Formula  Symmetry  System  Functional  Remark  Result
gas-phase electron-impact dissociative ionization YFCl$_2$ + e⁻ → Cl⁺ + YFCl + 2e⁻  -  -  ωB97M-V//ωB97X-D3(BJ)  not checked against measurements  0 K thermochemical limit for the reaction 18.33 eV
B3 AlAs  -  zirconium-for-aluminum substitution, q = +1, defect density 1×10²⁰ cm⁻³, without phonon-carrier scattering  HSE06 (partly with r²SCAN force constants) + T-matrix and Boltzmann transport  the same calculation in r2SCAN missed its lab check on dopants that give free carriers; the defect's scattering is probably a little low  lattice thermal conductivity at 300 K with defect scattering from force-constant changes only 39.0 W/(m K)
Si0.5Ge0.5(100)-(2×1), with one Cl on each dimer atom  -  etch step (*Si)SiCl3 + *Ge-Cl → *Si-*Ge + SiCl4(g) (SiCl4 leaving, with a neighbour's Cl; once the site has reacted with 2 Cl2), 1.22 nm² cell  HSE06-D3(BJ)//r²SCAN+rVV10 with a ωB97M-V cluster correction  r2SCAN+rVV10 missed its lab check on barriers; includes the strain of a crowded layer; one random arrangement of the alloy  activation energy E$_a$ 0.62 eV
reaction ScCp3* + H* → ScCp2* + CpH* on Al/Sc-terminated Al3Sc(111)  -  -  harmonic transition-state theory on RPBE//rev-vdW-DF2  only an estimate, as no saddle converged  log10 of the forward rate coefficient in s⁻¹ per surface site at 200 °C, for unit coverages of the reactants -5.9; log10 of the forward rate coefficient in s⁻¹ per surface site at 300 °C, for unit coverages of the reactants -2.6; log10 of the forward rate coefficient in s⁻¹ per surface site at 400 °C, for unit coverages of the reactants -0.3; common logarithm of the rate constant of the back reaction in s⁻¹ per site, at 300 °C and unit coverages 3.8
hydrogenated amorphous silicon carbide (SiC:H) with 42% H (modelled as Si40C44H60)  -  reaction Si-H + H2O → Si-OH + H2 of one molecule with one Si-H bond, mean over 3 typical bonds  r²SCAN on r²SCAN+rVV10 geometries  the same calculation in r2SCAN+rVV10 missed its lab check on reaction energies; the glass is a bond-switching model  E(reacted glass) + E(gas-phase by-product) − E(pristine glass) − E(gas-phase reactant) -0.67 eV
0.5 ML O(3-fold hollow)/Mo(110)-(2×1)  -  F atom (bonded to W, and to Mo of the surface; one of 2 alike) of intact adsorbed WF6, surface concentration Γ = 0.89 nm⁻²  PBEsol ΔSCF on r²SCAN+rVV10 geometries  its lab check passed, but had no case like this  binding energy of the F 1s photoemission line (zero at the Fermi level, calibrated using one measured line) 684.43 eV
Ru  P63/mmc  free-standing 0.44 nm diameter [2-1-10] nanowire, 3 atoms per repeat  RPBE on rescaled r²SCAN geometries  this method missed its lab check on elements' work functions  Φ 4.15 eV
clean Si(001)-(2×1) surface  -  band of the bend of GeH bonded to three Si (2 modes per cell) at the reacting site after the step AsH3(g) → AsH2* + H* (at neighbouring atoms of two dimers in one row (bare Si and bare Ge)), cell area 2.4 nm²  r²SCAN+rVV10  the product may have lower forms  ω$_{harm}$ (intensity-weighted mean) 555 cm^-1; harmonic vibrational frequency upon H-to-D isotopic substitution 395 cm^-1
non-crystalline SiO$_2$ with 4.1 surface OH groups per square nanometer  -  reaction O-H* + Hf(NMe2)4 → O-Hf(NMe2)3* + HNMe2 (Hf(NMe2)4 = tetrakis(dimethylamido)hafnium) at a full inhibitor layer of 1,2,4-triazole (bound by triazole + OH* → C2H2N3* + H2O; 3.4 per nm²), 1.45 nm² supercell  r²SCAN+rVV10  an unconfirmed saddle; one patch of a glass that a learned potential made; the slab has a lower form  Bader charge on the reacting O atom in the transition state -1.48 e; Bader charge on the reacting H atom in the transition state 0.64 e; Bader charge on the reacting Hf atom in the transition state 2.49 e; Bader charge on the reacting N atom in the transition state -1.25 e
gas-phase reaction WBr → W + Br  -  -  PBE0-D3(BJ)  a ground state's spin is unsure  bond dissociation enthalpy at 298 K 343.1 kJ/mol; reaction entropy ΔS$_r$ (298 K, 1 bar) 88 J/(mol K)
reactant complex of the gas-phase reaction Mo(N(CH3)2)4 + SiH3OH → Mo(N(CH3)2)3(OSiH3) + HN(CH3)2  -  singlet; second reactant: a molecular model of a lone silanol, in its smallest model; surface modeled: silica  ωB97M-V//ωB97X-D3(BJ)  not checked against measurements  enthalpy change from the free reactants at 298 K -26.0 kJ/mol
Nb–Bi pair (neutral atoms, isolated)  -  lowest-energy state found, with respect to the isolated atoms  scalar-relativistic LDA  not checked against measurements; lacks spin-orbit coupling, which matters here  interaction potential at an internuclear distance of 1.1 Å 193.4 eV; interaction potential at an internuclear distance of 1.2 Å 129.0 eV; interaction potential at an internuclear distance of 1.3 Å 86.77 eV; interaction potential at an internuclear distance of 1.4 Å 58.17 eV; interaction potential at an internuclear distance of 1.5 Å 38.55 eV; interaction potential at an internuclear distance of 1.6 Å 24.80 eV
AlN(10-10), outermost Al atoms each bonded to one NH$_2$, outermost N atoms each bonded to one H  -  reaction N-H* + Hf(NMe2)4 → N-Hf(NMe2)3* + HNMe2 (first ligand exchange), 0.93 nm² surface cell  RPBE//r²SCAN+rVV10  not checked against measurements  reactant adsorption energy (negative if bound) 1.23 eV; overall reaction energy, from separated reactants to separated products 0.73 eV; E(separated products, best site found) − E(separated reactants) 0.56 eV; E(adsorbed products) − E(separated reactants), before desorption 1.49 eV; desorption energy of the gaseous product -0.76 eV
the gas-phase dissociative ionization e⁻ + MoO2Cl2(py) → MoO2Cl2⁺ + pyridine + 2 e⁻  -  py: pyridine  PBE0-D3(BJ)//ωB97X-D3(BJ)  not checked against measurements  0 K thermochemical limit for the reaction 12.26 eV
the gas-phase reaction SeH(OH) → SeH + OH  -  -  a collision-limit estimate on r²SCAN-D4//PBE0-D3(BJ)  not checked against measurements  log10 of the upper-bound first-order rate constant (s⁻¹) in the high-pressure limit at 200 °C -10.9; log10 of the upper-bound first-order rate constant (s⁻¹) in the high-pressure limit at 300 °C -6.1; log10 of the upper-bound first-order rate constant (s⁻¹) in the high-pressure limit at 400 °C -2.7
anatase TiO$_2$  -  defect pair of a nitrogen-for-oxygen substitution and a magnesium-for-titanium substitution, most stable geometry for each charge state  r²SCAN  the pair may not be bound; not checked against measurements  min eig(P$_{ij}$), elastic dipole tensor, q = -3, E$_F$ − E$_{VBM}$ = 0 (positive for expansion) 2.4 eV; second-largest principal value of the elastic dipole tensor P$_{ij}$ at q = -3 with the Fermi level at the valence band edge (positive sign for expansion) 13.8 eV; highest elastic dipole principal value for the defect with charge -3, Fermi level at the top of the valence band (expansion positive) 17.0 eV